First-principles data

With r2SCAN+rVV10, we obtain for a (0001) slab of hexagonal ordered Ba0.5Ca0.5As in No. 187 (top layer half a layer of Ba, then As) (remark: The ionisation energy lies outside the usual range, so it may be wrong) an outer atoms move out from slab middle (Ba) of -0.39 Å.
With DFT-r2SCAN, we obtain for a (40-1) slab of monoclinic Cu2ZrTe2S in No. 12 (top layer Te, then half a layer of Cu and Te) an outer atoms move out from slab middle (Te) of 0.07 Å.